At the HSE06 level, Lu2ScAlO6 [P21/c] shows an optical permittivity ε_opt of 3.92, a lowest Γ-point optical vibrational wavenumber of 85 cm-1 and a top of the phonon spectrum at Γ with the LO–TO correction applied of 733 cm-1.

According to r2SCAN+rVV10, aluminum arsenate (AlAsO₄) [I4₁md, no. 109] has a magnetization M of 0.00 Bohr magnetons per atom.

At the r²SCAN level, GdCu11(BO4)(PO4)3 [Cm] (remark: the magnetic order is undecided) shows a maximum atomic magnetic moment μ_max of 6.84 μB, a μ0M of 0.21 T and an energy change from FM to the most stable non-FM ordering of 0.0 meV per magnetic atom.

At the HSE06 (on a learned potential's structures, which DFT didn't relax again where its forces were small, with any size correction from that potential's own relaxations, and in HSE06's lattice) level, NaAcCrTcO₆ [Cm, no. 8] (ion: O, by: vacancy, directions: 1) (remark: here with no correction for the supercell's size) shows a V_O hopping barrier E_mig for the easiest percolating pathway at the HSE06 level of 1.19 eV.

According to r²SCAN, ThCo₂Be₃Al₆ [P6/mmm, no. 191] has a mass density of 5.09 g cm⁻³, a formation energy with respect to competing phases of 112 meV/atom, a crystal binding energy relative to isolated atoms of 4.32 eV per atom and a DOS at EF of 0.31 per eV per atom.

At the r²SCAN level, the neutral nitrogen vacancy in Sc₁₉Ti₁₃N₃₂ [R32, no. 155] (in the nitrogen-rich limit) shows a defect formation energy of 3.87 eV.

At the HSE06 level, TlTbS₂ [R3̄m, no. 166] (remark: 4f levels left out) shows a calculated Eg (direct) of 3.18 eV and a calculated band gap with SOC of 2.00 eV.

According to r2SCANh, In₁₅SnSi₇O₃₆(PO₄) [Pm, no. 6] has a calculated VBM–CBM gap of 1.59 eV.

According to HSE06+D3, TlGa₂(OH)₆F₃ [P3̄c1, no. 165] has a calculated VBM–CBM gap of 4.32 eV.

At the DD-r2SCANH with spin-orbit coupling level, Sr₃CuSbTe₂ [P6₃/mmc, no. 194] shows a calculated VBM–CBM gap of 1.15 eV.

At the r²SCAN level, the (112̄2) surface plane of MgZrRh₂ [P6₃/mmc, no. 194] shows a surface energy of 1.67 J/m^2.

At the r²SCAN level, a dilute Cu solute in Zr8N7 [Fm-3m] shows an enthalpy of dissolution per Cu atom of 1.96 eV, an enthalpy of dissolution per Cu atom at saturation of 2.36 eV, a misfit volume of Cu of 9.4 Å³ and a ΔH_sol(saturation) − ΔH_sol(elemental reference) of 0.41 eV.

At the HSE06 level, Mg₃WO₆ [P2₁/c, no. 14] shows a calculated VBM–CBM gap of 4.74 eV.

At the r2SCAN+rVV10 level, Ca2BiI [C2/c] shows a volume per atom of 34.6 Å³/atom.

At the HSE06 level, SrLaZnTaO6 [P21] shows a magnetization M of 0.00 Bohr magnetons per atom.

According to r²SCAN, Mg31Zn8RuO40 [P4/m] has a shear modulus G of 120 GPa and an E of 292 GPa.